Calculated properties

crystal  symmetry  system  experiment  method  result
SiO(SO₃)  P2₁/c  gap: G0W0  -  G0W0@r2SCAN  theoretical least direct gap by G0W0, before the exciton 9.09 eV
NaBiS₂ (sodium bismuth sulfide)  C2/c  (110) surface  -  r2SCAN meta-GGA  surface energy 0.29 J/m²
Cd₂GaSbS₂  Cmc2₁  -  -  HSE06 hybrid DFT  theoretical band gap 0.83 eV
ZnBeS₂  I4̄2d  temperature: 300  -  r2SCAN+rVV10  lattice thermal conductivity along c at 300 K by the Boltzmann equation in r2SCAN 22.05 W/(m K)
NaCuMo2N4  R-3m  -  -  r2SCAN+rVV10, from the optical spectrum  plasma energy of the free electrons 3.33 eV
MnFeSi₂  Fm3̄m  -  -  r2SCAN+DMFT at 600 K with a fixed double counting  paramagnet's gap in DMFT's optics 0.0 eV; reflectance at 5000 nm by DMFT 95 %; solar absorptance of a flat surface by DMFT 49 %
Ba₂Zn₅O₇  Pmn2₁  -  -  r2SCAN meta-GGA  static dielectric constant 14.0
B3 beryllium sulfide  -  -  bulk modulus = 105 GPa  r2SCAN meta-GGA  bulk modulus 97 GPa